Pd2Pt6In (Imm2) was studied in vdW-DF-C09, where its density of states within about 0.4 eV of the Fermi level equals 1.015 states/eV per atom. The point defect V_Ti^0 in TiMo7 (R-3m) (32-atom cell) was studied in HSE06, where its density of states within about 0.4 eV of the Fermi level equals 0.515 states/eV per atom. Within PBEsol, the point defect Mn_Fe in Sr3ZrFe2O9 (P-3m1) (1 in 6) is found to have a density of states within about 0.4 eV of the Fermi level of 0.295 states/eV per atom, a spin polarisation near the Fermi level of -45.73 %, a net spin moment of the cell of 14.18 μB and a largest spin moment on one atom of 2.366 μB. The point defect Pt_Fe in Ta2VFe (P4/mmm) (1 in 8) was studied in r2SCAN+rVV10 (remark: doubtful), where its density of states within about 0.4 eV of the Fermi level equals 0.789 states/eV per atom, its spin polarisation near the Fermi level equals 13.77 %, its net spin moment of the cell equals 2.937 μB and its largest spin moment on one atom equals 1.563 μB. Ca2Cu3AlGe4 (P-4m2) was studied in HSE06, where its density of states within about 0.4 eV of the Fermi level equals 0.234 states/eV per atom, its shear modulus (Hill average) equals 45.16 GPa, its Young's modulus (Hill average) equals 113.6 GPa, its elastic constant C11 equals 128.9 GPa, its elastic constant C12 equals 50.40 GPa and its elastic constant C13 equals 44.71 GPa. The point defect H_i^0 in ZrCuGaGe (P4/nmm) (32-atom cell) was studied in PBEsol, where its density of states within about 0.4 eV of the Fermi level equals 0.436 states/eV per atom. Ti4VCrN6 (C2/m) was studied in r2SCAN, where its density of states within about 0.4 eV of the Fermi level equals 0.435 states/eV per atom, its spin polarisation near the Fermi level equals 12.05 % and its largest spin moment on one atom equals 2.404 μB. The point defect Ru_Ti^0 in TiMnRuSi (F-43m) (32-atom cell) was studied in r2SCAN+rVV10, where its density of states within about 0.4 eV of the Fermi level equals 0.446 states/eV per atom, its spin polarisation near the Fermi level equals -79.24 %, its net spin moment of the cell equals 7.961 μB and its largest spin moment on one atom equals 1.799 μB. The point defect Cr_Hf (site 1 of 2) in CaHf4S8 (R-3m) (1 in 8) was studied in PBEsol, where its density of states within about 0.4 eV of the Fermi level equals 0.326 states/eV per atom, its spin polarisation near the Fermi level equals -0.20 %, its net spin moment of the cell equals 2.227 μB and its largest spin moment on one atom equals 2.390 μB. A neutral Nb interstitial in Nb2F5 (Im-3m) (42-atom cell) was studied in r2SCAN (remark: doubtful: the average over energy may be far from the value at the Fermi level itself, and can even change the other way), where its density of states within about 0.4 eV of the Fermi level equals 0.122 states/eV per atom. Within vdW-DF3-opt1, BaIn4Ga3 (P4/mmm) is found to have a density of states within about 0.4 eV of the Fermi level of 0.354 states/eV per atom. Pu4SbP3 (Pm-3m) was studied in r2SCAN, where its density of states within about 0.4 eV of the Fermi level equals 1.333 states/eV per atom, its spin polarisation near the Fermi level equals 95.98 %, its largest spin moment on one atom equals 5.023 μB and its energy of mixing from PuSb and PuP in the Fm-3m structure equals 89.82 meV/atom. Within SG4, the point defect V_Sc^0 in YScAgCu (P4mm) (32-atom cell) is found to have a density of states within about 0.4 eV of the Fermi level of 0.823 states/eV per atom. Within r2SCAN, the point defect Pt_Al (site 4 of 5) in titanium trialuminide (I4/mmm) (4.17% Pt) is found to have a density of states within about 0.4 eV of the Fermi level of 0.432 states/eV per atom. Hf substituting for W in TaWMo3N5 (P3m1) (1 in 4) was studied in PBEsol, where its density of states within about 0.4 eV of the Fermi level equals 0.452 states/eV per atom. Within MGGAC, LaYGa2 (I4/mmm) is found to have a density of states within about 0.4 eV of the Fermi level of 0.415 states/eV per atom. PuRh3 (R-3m) was studied in PBEsol+D3(BJ) (remark: doubtful: a missing or small moment may come from starting with too little spin, or none), where its density of states within about 0.4 eV of the Fermi level equals 3.356 states/eV per atom. The point defect Ga_B in TaAlB (C2/c) (1 in 10) was studied in r2SCAN, where its density of states within about 0.4 eV of the Fermi level equals 0.329 states/eV per atom. Ca2Zn7Ga (P-4m2) was studied in r2SCAN+SOC, where its density of states within about 0.4 eV of the Fermi level equals 0.406 states/eV per atom. Within PBEsol, the point defect V_La^0 (next to 5 P and 1 Sb) in ordered LaP0.8Sb0.2 (C2/m) (30-atom cell) is found to have a density of states within about 0.4 eV of the Fermi level of 0.478 states/eV per atom. The point defect Hf_Ta (site 1 of 2) in monoclinic tantalum ditelluride (C2/m) (1 in 9) was studied in rVV10, where its density of states within about 0.4 eV of the Fermi level equals 0.459 states/eV per atom. Within r2SCAN+rVV10+SOC, Y4SiSbTe2 (P2/m) is found to have a density of states within about 0.4 eV of the Fermi level of 0.286 states/eV per atom. The point defect Ni_W in WRh3 (P6_3/mmc) (1 in 6) was studied in PBEsol, where its density of states within about 0.4 eV of the Fermi level equals 0.908 states/eV per atom, its spin polarisation near the Fermi level equals -2.33 %, its net spin moment of the cell equals 0.880 μB and its largest spin moment on one atom equals 0.426 μB. Al substituting for Fe (site 2 of 6) in MnFe9CoPt (P4mm) (1 in 18) was studied in PBEsol, where its density of states within about 0.4 eV of the Fermi level equals 1.051 states/eV per atom, its spin polarisation near the Fermi level equals -5.25 % and its largest spin moment on one atom equals 2.579 μB. Within rev-vdW-DF2, the point defect N_C in B1 niobium monocarbide (25% N) is found to have a density of states within about 0.4 eV of the Fermi level of 0.391 states/eV per atom. The point defect Ni_Fe in Sc2FeCo3 (R-3m) (1 in 4) was studied in BEEF-vdW, where its density of states within about 0.4 eV of the Fermi level equals 1.059 states/eV per atom, its spin polarisation near the Fermi level equals -43.47 %, its net spin moment of the cell equals 16.33 μB and its largest spin moment on one atom equals 2.210 μB. Within LDA, the point defect Pb_Si (site 1 of 3) in ordered BaMg0.5Zn1.5Si2 (P-4m2) (12.5% Pb) (remark: doubtful) is found to have a density of states within about 0.4 eV of the Fermi level of 0.278 states/eV per atom. Within r2SCAN+D3(BJ)-ATM, the point defect V_C^0 (next to 3 Nb and 3 Ta) in ordered Ta1.25Nb0.75C (Cm) (36-atom cell) is found to have a density of states within about 0.4 eV of the Fermi level of 0.380 states/eV per atom. The point defect Au_Pd in Ti2IrPdCu2Al2 (P-4m2) (1 in 4) was studied in r2SCAN, where its density of states within about 0.4 eV of the Fermi level equals 0.483 states/eV per atom. Within r2SCAN+rVV10, a neutral Se-on-Te antisite (site 2 of 2) in Pt2S2SeTe (Cm) (36-atom cell) (remark: doubtful: the average over energy may be far from the value at the Fermi level itself, and can even change the other way) is found to have a density of states within about 0.4 eV of the Fermi level of 0.167 states/eV per atom. Within PBEsol, Sc2InSi2 (P4/mbm) is found to have a density of states within about 0.4 eV of the Fermi level of 0.445 states/eV per atom, a shear modulus (Hill average) of 63.25 GPa, a Young's modulus (Hill average) of 155.7 GPa, an elastic constant C11 of 163.2 GPa, an elastic constant C12 of 75.38 GPa and an elastic constant C13 of 57.34 GPa. Ti2VAu (P42/mmc) was studied in r2SCAN, where its density of states within about 0.4 eV of the Fermi level equals 0.956 states/eV per atom.